{"compound": "CsNa2LaI6", "space_group": "R3", "method": "r²SCAN", "remark": "doubtful", "directional harmonic mean hole mass ⟨1/mh*⟩⁻¹ [m_e]": 1.859}
{"compound": "WGeSi", "space_group": "C2/c", "method": "r²SCAN+SOC", "density of states within about 0.2 eV of the Fermi energy [states/eV per atom]": 0.362}